Crystal	Case	Functional	Remark	Result
oxygen vacancy with incorporated sulfur near the interface between amorphous ZrO₂ and the amorphous Al₂O₃ beneath it	depth in a-Al₂O₃ = 0.1 Å, relative to interface 1	r2SCAN meta-GGA	one site in one model; includes a wider rearrangement of the stack; a lower structure may be missing; the passivant doesn't stay bonded at the defect; an unsure charge correction; not checked against measurements	binding energy (positive if bound) relative to a free S atom (Fermi level at the VBM of amorphous ZrO2) 6.19 eV
oxygen vacancy with incorporated sulfur near the interface between amorphous SiO₂ and the amorphous InGaZnO₄ beneath it	depth in a-InGaZnO₄ = 0.8 Å, relative to interface 1	r2SCAN meta-GGA	one site in one model; a lower structure may be missing; the passivant doesn't stay bonded at the defect; includes a wider rearrangement of the stack; an unsure charge correction; its depth differs with its charge; not checked against measurements	binding energy (positive if bound) relative to a free S atom (Fermi level at the VBM of amorphous InGaZnO4) 7.86 eV; binding energy (positive if bound) relative to a free S atom (Fermi level at mid-gap of amorphous InGaZnO4) 4.84 eV